MACE-MPA-0 (machine-learned potential) predicts that hexagonal NiRu7 (P-6m2, #187) has a formation energy per atom of 0.06 eV/atom.
r²SCAN gives orthorhombic AsGa2InN2 (Imm2, #44) a formation energy per atom of -0.18 eV/atom.
r²SCAN predicts that cubic Cr5MgTe8 (F-43m, #216) has a formation energy per atom of -0.52 eV/atom.
PET-OMat-S (machine-learned potential) predicts that Co6PdPtNi (Cm) has a formation energy per atom of -0.01 eV/atom.
LAK gives La2Ir3Ni (R-3m) (remark: doubtful: it includes the strain energy of another functional's geometry) a formation energy per atom of -0.69 eV/atom.
r²SCAN predicts that AuCu3-type Ir3U has a formation energy per atom of -0.66 eV/atom.
LDA predicts that orthorhombic Cd7SeTe7Zn (Pmm2, #25) (remark: doubtful: it includes the strain energy of another functional's geometry) has a formation energy per atom of -0.28 eV/atom.
r2SCAN+rVV10 gives WCrB (Pnma) a formation energy per atom of -0.31 eV/atom.
r²SCAN gives tetragonal Li2RaS4Si (I-42m, #121) a formation energy per atom of -1.57 eV/atom.
r²SCAN gives rhombohedral AlGa3P2Sb2 (R3m, #160) a formation energy per atom of -0.30 eV/atom.
r2SCAN+SOC predicts that trigonal F6Na2Th (P321, #150) (remark: doubtful: it includes the strain energy of another functional's geometry) has a formation energy per atom of -3.83 eV/atom.
r2SCAN+D3(BJ)-ATM+SOC gives monoclinic In4S3Se3 (Pm, #6) (remark: doubtful: it includes the strain energy of another functional's geometry) a formation energy per atom of -0.70 eV/atom.